slab model of the orthorhombic Pbcn Hf₀.₅Zr₀.₅O₂ (110) surface (free-standing, 6 cation layers), indexed with a = 5.0 Å, b = 5.7 Å, c = 5.2 Å, alternating Hf/Zr layers, no adsorbates by one-shot HSE06 on r2SCAN+rVV10 orbitals and geometries (remark: not checked against measurements; the k-mesh can miss a band edge) => electron affinity from the bulk CBM, averaged over both surfaces 1.25 eV
unsupported 6-cation-layer (001) slab cleaved from ferroelectric o-HfO₂ (Pca21), polar c axis, 26 Å² surface cell with 3 H₂O adsorbed per face and 1 H⁺ moved from the P+ face to the P− face by one-shot HSE06 on r2SCAN+rVV10 orbitals and geometries (remark: not checked against measurements; the lowest empty level may be a vacuum state; some molecules are loosely bound and turn easily; sensitive to the arrangement of H; the k-mesh can miss a band edge) => electron affinity of the positive polar surface 1.71 eV, electron affinity E_vac − EC on the side with negative bound polarization charge 0.59 eV, calculated VBM–CBM gap (counting any surface states) 5.43 eV
unsupported 6-cation-layer (010) slab cleaved from ferroelectric o-ZrO₂ (Pca21), c-axis polarization, 2 H₂O added to each side of the slab, in-plane cell area 27 Å² by HSE06 on r2SCAN+rVV10 geometries (remark: not checked against measurements; sensitive to the arrangement of H; the k-mesh can miss a band edge) => electron affinity from the bulk CBM, averaged over both surfaces 2.49 eV